Computed values

formula	symmetry	method	remark	result
Sc5Tc2O12	C2/m	r2SCAN meta-GGA	-	electron m* (∥ a) 1.2 m0; effective electron mass in the b direction 4.9 m0; effective electron mass along c* 14 m0
ScFe2In	Pmma, no. 51	r2SCAN meta-GGA	-	density of states at the Fermi level 0.62 per eV per atom
SrCaPdPt	Amm2	r2SCAN meta-GGA	-	average Sr Bader charge 1.31 e; average Ca Bader charge 1.37 e; average Pd Bader charge -1.17 e; average Pt Bader charge -1.51 e
Ce3Pr2NdN6	C2/m, no. 12	HSE06 hybrid DFT	4f moments left out	maximum magnitude of the atomic-sphere moment μ(Ce) 0.76 μ_B
K2HgSnI6	R3, no. 146	r²SCAN+rVV10	-	E_f -0.9 eV per atom
CaIn2ZrO6	R3	r²SCAN + SOC	-	spin-orbit-induced spin splitting in the valence band 9 meV; spin-orbit-induced spin splitting in the conduction band 0.00 meV
Sc8C3OSe4	R-3m	r2SCAN meta-GGA	-	mean atomic volume 16 Å³/atom
Ba2Zn2AsPO	Cm, no. 8	r²SCAN shifted to the HSE06 gap	-	n(589 nm) nearly ⊥ bc 2.98; refractive index at 3° from [001] at a wavelength of 589 nm 3.35; n_b(589 nm) 3.38
CaScO(AsO4)	C2/c, no. 15	HSE06 hybrid DFT	-	calculated E_g^dir 4.85 eV; calculated E_g (with SOC) 4.85 eV
HoGa6	P4/nbm, no. 125	r2SCAN meta-GGA	-	ω_p 4.62 eV; Fermi-surface rms average of v_F 10.3 ×10⁵ m/s; product of electrical resistivity ρ and carrier mean free path λ 25.7 ×10⁻¹⁶ Ω m²; lowest Drude plasma frequency 3.23 eV; ħω_p (max) 5.18 eV; product of resistivity and electron mean free path along the most favourable axis 21.3 ×10⁻¹⁶ Ω m²
Cs2K4Fe2O5	C2/m	r²SCAN+U	-	max. atomic-sphere spin moment m_s 3.20 μ_B
Hf3PtN	Cmcm, no. 63	r2SCAN meta-GGA	-	hyperbolic bandwidth 0.00 eV; absorptive part ε_2 of the interband dielectric function averaged from 800 to 2500 nm 30